CuAlSi2P4 [I-4] / HSE06+D3 / calculated band gap 1.61 eV
tetragonal Nb4N5 [No. 119] / r2SCAN meta-GGA / bulk modulus 325 GPa